Calculated properties

At the r2SCANh level, Sr2CaWO6 (space group Pmmn) shows a net magnetization of 0.00 μ_B/atom.
According to r2SCANh, YMoF₆ (space group R3̄) has a net magnetization of 0.00 μ_B/atom.
At the hybrid DFT (HSE06) level, kotoite (trimagnesium diborate) shows a net magnetization of 0.00 μ_B/atom.
At the DFT (r2SCAN) level, W₃B₂ (space group P4/mbm) shows a net magnetization of 0.00 μ_B/atom.
According to r2SCAN+rVV10, SrPd₄Al₈ (space group I4/mmm) has a net magnetization of 0.00 μ_B/atom.
According to DFT (r2SCAN), YThN₂ (space group R3̄m) has a net magnetization of 0.00 μ_B/atom.
At the DFT (r2SCAN) level, PbSc₄Se₃ (space group I4/mmm) shows a net magnetization of 0.00 μ_B/atom.
According to DFT (r2SCAN), Nd₂CoC (space group Immm) (remark: 4f moments left out) has a net magnetization of 0.00 μ_B/atom.
According to hybrid DFT (HSE06), Ni₂FeSbO₆ (space group R3) has a net magnetization of 0.00 μ_B/atom.
At the DFT (r2SCAN) level, Na₃CuO₂ (space group Ibam) shows a net magnetization of 0.00 μ_B/atom.
According to DFT (r2SCAN), Fe₂Ni₃ (space group I4/mmm) has a net magnetization of 1.55 μ_B/atom. In the lab, Fe0.4Ni0.6 (alloy, Fm-3m) shows a saturation moment per atom of 1.45 μB.
According to HSE06+D3, ZrSnO₄ (space group Cmmm) has a net magnetization of 0.00 μ_B/atom.
According to DFT (r2SCAN), TlTiSbO₆ (space group P312) has a net magnetization of 0.00 μ_B/atom.
At the DFT (r2SCAN) level, KWSbO6 (space group Ima2) shows a net magnetization of 0.00 μ_B/atom.
At the DFT (r2SCAN) level, rhombohedral lanthanum aluminium oxide shows a net magnetization of 0.00 μ_B/atom.
At the DFT (r2SCAN) level, Mn₂Pd₄InSb (space group R3̄m) shows a net magnetization of 1.11 μ_B/atom.
At the r2SCAN+rVV10 level, CuSiAsS (space group R3m) shows a net magnetization of 0.00 μ_B/atom.
At the r2SCAN+rVV10 level, LiMg₂GaSe₄ (space group I4̄2m) shows a net magnetization of 0.00 μ_B/atom.
At the r2SCAN+rVV10 level, RbPtAg (space group Aem2) shows a net magnetization of 0.00 μ_B/atom.
According to DFT (r2SCAN), YCu₃Se₃ (space group R3̄) has a net magnetization of 0.00 μ_B/atom.
According to DFT (r2SCAN), antiperovskite Mn₃ZnN (space group Pm3̄m) (remark: the magnetic order is undecided) has a net magnetization of 0.00 μ_B/atom.
At the DFT (r2SCAN) level, stannite-type copper zinc tin selenide shows a net magnetization of 0.00 μ_B/atom.
At the DFT (r2SCAN) level, Mn₁₂Ru₁₇ (space group I4̄3m) shows a net magnetization of 0.00 μ_B/atom.
According to DFT (r2SCAN), Fe₂Ge₃ (space group R3̄c) has a net magnetization of 0.00 μ_B/atom.
According to hybrid DFT (HSE06), ordered Cd₀.₂Zn₀.₈Se₀.₈S₀.₂ (space group R3m) has a net magnetization of 0.00 μ_B/atom.
According to DFT (r2SCAN), Sr₄Cd₃Si₅ (space group P6₃/mmc) has a net magnetization of 0.00 μ_B/atom.
At the DFT (r2SCAN) level, ZnIn₅S₈ (space group F4̄3m) shows a net magnetization of 0.00 μ_B/atom.
At the hybrid DFT (HSE06) level, Zr₃Ni₃Sb₄ (space group I4̄3d) shows a net magnetization of 0.00 μ_B/atom.
At the DFT (r2SCAN) level, Mg₂ZrSn (space group P4/mmm) (remark: the magnetic order is undecided) shows a net magnetization of 0.00 μ_B/atom.
According to DFT (r2SCAN), BiMg₂VO₆ (space group Pnma) has a net magnetization of 0.00 μ_B/atom.
According to r2SCAN+rVV10, SrLuCuS₃ (space group Cmcm) has a net magnetization of 0.00 μ_B/atom.
According to DFT (r2SCAN), Y4Co3Cu (space group Pmm2) has a net magnetization of 0.00 μ_B/atom.